First-principles data

We ran r²SCAN+D4 on La4AgAuCu2Se8 in P2, #3 (remark: doubtful: it includes the strain energy of another functional's geometry) and found that its ΔE_mix vs. Pma2 La2AuCuSe4 and Pma2 La2AgCuSe4 is 0.255 meV per atom.